* Fe2O8P2Sr (space group P21/c, No. 14): r²SCAN+U and HSE06 highest polar longitudinal frequency 1162 cm-1
* F6Mn2Zn (space group P42/mnm, No. 136): r²SCAN+U and HSE06 highest polar longitudinal frequency 501 cm-1
* Br6OSr4 (space group P63mc, No. 186): r²SCAN and r²SCAN+rVV10 highest polar longitudinal frequency 396 cm-1
* AgAlO4Zn2 (space group I-42m, No. 121): r2SCAN highest polar longitudinal frequency 795 cm-1
* O5SnSrV (space group C2/c, No. 15): r²SCAN+U and HSE06 highest polar longitudinal frequency 841 cm-1
* P2S7Zr (space group Fddd, No. 70): r²SCAN and r²SCAN+rVV10 highest polar longitudinal frequency 640 cm-1
* InS6ScY2 (space group R3, No. 146): r2SCAN highest polar longitudinal frequency 363 cm-1
* barium hexafluorostannate (space group R-3, No. 148): r2SCAN highest polar longitudinal frequency 602 cm-1
* GdS2Tl (space group R-3m, No. 166): r²SCAN+rVV10 and HSE06 highest polar longitudinal frequency 286 cm-1
* GeNiO6Ta (space group P42nm, No. 102): r²SCAN+U and HSE06 highest polar longitudinal frequency 833 cm-1
* BaGd2O5Pt (space group P4/mbm, No. 127): r²SCAN and HSE06 highest polar longitudinal frequency 712 cm-1
* zinc diarsenide (space group I4122, No. 98): r2SCAN highest polar longitudinal frequency 250 cm-1
* AlGaMgSe2Te2 (space group C2, No. 5): r²SCAN and r²SCAN+rVV10 highest polar longitudinal frequency 374 cm-1
* ordered GaSb0.75As0.25 (space group I-42m, No. 121): r²SCAN and r²SCAN+rVV10 highest polar longitudinal frequency 255 cm-1
* vanadium(II) phosphate (space group P21/c, No. 14): r²SCAN+U and HSE06 highest polar longitudinal frequency 1171 cm-1
* bismuth orthosilicate (space group I-43d, No. 220): r2SCAN highest polar longitudinal frequency 994 cm-1
* Ba10(PO4)6S (space group P-3): r2SCAN highest polar longitudinal frequency 1082 cm-1
* Ag2Ga2TeSe3 (space group C2): r²SCAN and r²SCAN+rVV10 highest polar longitudinal frequency 262 cm-1
* Ag2CdS3SeSi (space group Cm, No. 8): r2SCAN highest polar longitudinal frequency 525 cm-1
* ClH2O2Tm (space group P21/m, No. 11): r²SCAN and r²SCAN+rVV10 highest polar longitudinal frequency 3714 cm-1
* CuGaSTe (space group Cc, No. 9): r2SCAN highest polar longitudinal frequency 346 cm-1
* O8ScSi2Ta (space group I-4m2, No. 119): r2SCAN highest polar longitudinal frequency 1120 cm-1
* Ag2AlBO4 (space group I-4, No. 82): r2SCAN highest polar longitudinal frequency 997 cm-1
* InSbS3 (space group Pnma): r²SCAN and r²SCAN+rVV10 highest polar longitudinal frequency 324 cm-1
* N2Se3Tb4 (space group C2/m, No. 12): r2SCAN highest polar longitudinal frequency 683 cm-1
* caesium tetrathiomolybdate (space group Pnma, No. 62): r²SCAN and r²SCAN+rVV10 highest polar longitudinal frequency 509 cm-1
* Ga2GeNiO6 (space group C2/c, No. 15): r²SCAN+U and HSE06 highest polar longitudinal frequency 837 cm-1
* HfSe4Te (space group C2/m, No. 12): r²SCAN and r²SCAN+rVV10 highest polar longitudinal frequency 232 cm-1
* AlGa2Te3 (space group C2/m, No. 12): r²SCAN and r²SCAN+rVV10 highest polar longitudinal frequency 382 cm-1
* F4HKOTe (space group P21, No. 4): r2SCAN highest polar longitudinal frequency 3489 cm-1
* Cs3H5Mg (space group I4/mcm, No. 140): r2SCAN highest polar longitudinal frequency 1266 cm-1
* AgBi2SbO6 (space group R3): r2SCAN highest polar longitudinal frequency 625 cm-1